formula; system; theory; remark; result
Cd-substituted InSb (F-43m, 1.56% Cd occupancy on the In site, 2.3×10²⁰ cm⁻³); periodically arranged neutral impurities, cell dimensions from r2SCAN+rVV10 for the undoped crystal, no spin-orbit interaction; TASK on r2SCAN geometries; the same calculation in HSE06 missed its lab check; "theoretical Eg(charged) − Eg(neutral) for the undoped host with as many holes in jellium 0.002 eV; optical band gap widening (undoped host, same hole concentration, jellium background) 0.272 eV; hole optical mass in the jellium-doped pure host at equal carrier density 0.353 mₑ; bare plasma energy of the undoped host with the same number of holes in jellium 0.938 eV"
F-43m phase of GaAs with Sn-for-As substitution at 6.25% of the As positions (doping level 1.4×10²¹ cm⁻³); periodic dopants in charge state q = 0, undoped lattice parameters from r2SCAN, w/o SOC; r²SCAN; the same calculation in HSE06 missed its lab check; "theoretical Eg(charged) − Eg(neutral) for the undoped host with as many holes in jellium 0.012 eV; optical band gap widening (undoped host, same hole concentration, jellium background) 0.650 eV; hole optical mass in the jellium-doped pure host at equal carrier density 0.439 mₑ; bare plasma energy of the undoped host with the same number of holes in jellium 2.08 eV"
GaAlAs2:Cd (P-4m2, [Cd] = 6.8×10²⁰ cm⁻³, 6.25% of Al sites); ordered alloy, periodically repeated neutral dopants, lattice constants fixed at the undoped r2SCAN values, no SOC; HSE06 on r2SCAN geometries; this method missed its lab check; "theoretical Eg(charged) − Eg(neutral) for the undoped host with as many holes in jellium -0.014 eV; optical band gap widening (undoped host, same hole concentration, jellium background) 0.247 eV; hole optical mass in the jellium-doped pure host at equal carrier density 0.468 mₑ; bare plasma energy of the undoped host with the same number of holes in jellium 1.42 eV"
ZnSe (F-43m) with I on 1.56% of the Se sites (3.4×10²⁰ cm⁻³); periodic array of neutral dopants, at the undoped r2SCAN lattice, no spin-orbit coupling; r²SCAN; the same calculation in HSE06 missed its lab check; "theoretical band-gap change ΔEg for jellium electron doping of the pure host to the same carrier concentration -0.008 eV; shift of the absorption edge to higher energy in the dopant-free host with the same number of extra electrons in jellium 0.947 eV; optical effective mass for the same electron doping modelled by a uniform neutralising background instead of dopants 0.300 mₑ; bare plasma energy of the jellium-doped host at the same electron density 1.26 eV"
Al-substituted ZnSe (F-43m, 3.12% Al occupancy on the Zn site, 6.9×10²⁰ cm⁻³); periodic dopants in charge state q = 0, undoped lattice parameters from r2SCAN, w/o SOC; LAK on r2SCAN geometries; the same calculation in HSE06 missed its lab check; theoretical band-gap change ΔEg for jellium electron doping of the pure host to the same carrier concentration -0.006 eV
2H-phase MoSe2 (P63/mmc) with 4.17% Re-for-Mo substitution (dopant concentration 6.7×10²⁰ cm⁻³); ordered uncharged dopants in a bulk layered crystal, r2SCAN+rVV10-optimized lattice of the undoped material, spin-orbit effects ignored; r2SCAN on r2SCAN+rVV10 geometries; the same calculation in HSE06 missed its lab check; theoretical band-gap change ΔEg for jellium electron doping of the pure host to the same carrier concentration -0.002 eV
diamond (Fd-3m) with Sb on 0.781% of the C sites (1.4×10²¹ cm⁻³); periodic array of neutral dopants, at the undoped r2SCAN lattice, no spin-orbit coupling; TASK on r2SCAN geometries; the same calculation in HSE06 missed its lab check; "theoretical band-gap change ΔEg for jellium electron doping of the pure host to the same carrier concentration -0.009 eV; optical effective mass for the same electron doping modelled by a uniform neutralising background instead of dopants 0.385 mₑ; bare plasma energy of the jellium-doped host at the same electron density 2.23 eV"
Ca-substituted InSb (F-43m, 3.12% Ca occupancy on the In site, 4.5×10²⁰ cm⁻³); periodically arranged neutral impurities, cell dimensions from r2SCAN+rVV10 for the undoped crystal, no spin-orbit interaction; TASK on r2SCAN geometries; the same calculation in HSE06 missed its lab check; "theoretical Eg(charged) − Eg(neutral) for the undoped host with as many holes in jellium 0.003 eV; optical band gap widening (undoped host, same hole concentration, jellium background) 0.410 eV; hole optical mass in the jellium-doped pure host at equal carrier density 0.364 mₑ; bare plasma energy of the undoped host with the same number of holes in jellium 1.31 eV"
Sb_Ge-doped rutile-type GeO2 (P42/mnm) at 4.17% Ge-site occupancy (1.5×10^21 cm^-3); periodic dopants in charge state q = 0, undoped lattice parameters from r2SCAN, w/o SOC; TASK on r2SCAN geometries; the same calculation in HSE06 missed its lab check; "theoretical band-gap change ΔEg for jellium electron doping of the pure host to the same carrier concentration -0.013 eV; shift of the absorption edge to higher energy in the dopant-free host with the same number of extra electrons in jellium 1.449 eV; optical effective mass for the same electron doping modelled by a uniform neutralising background instead of dopants 0.499 mₑ; bare plasma energy of the jellium-doped host at the same electron density 2.03 eV"
wurtzite CdSe (P63mc) with Br on 6.25% of the Se sites (1.1×10²¹ cm⁻³); periodic array of neutral dopants, at the undoped r2SCAN+rVV10 lattice, no spin-orbit coupling; TASK on r2SCAN geometries; the same calculation in HSE06 missed its lab check; "theoretical band-gap change ΔEg for jellium electron doping of the pure host to the same carrier concentration -0.087 eV; shift of the absorption edge to higher energy in the dopant-free host with the same number of extra electrons in jellium 1.340 eV; optical effective mass for the same electron doping modelled by a uniform neutralising background instead of dopants 0.468 mₑ; bare plasma energy of the jellium-doped host at the same electron density 1.80 eV"
Cd-substituted AlSb (F-43m, 1.56% Cd occupancy on the Al site, 2.7×10²⁰ cm⁻³); periodically arranged neutral impurities, cell dimensions from r2SCAN+rVV10 for the undoped crystal, no spin-orbit interaction; r²SCAN; the same calculation in HSE06 missed its lab check; "theoretical Eg(charged) − Eg(neutral) for the undoped host with as many holes in jellium 0.009 eV; hole optical mass in the jellium-doped pure host at equal carrier density 0.401 mₑ; bare plasma energy of the undoped host with the same number of holes in jellium 0.959 eV"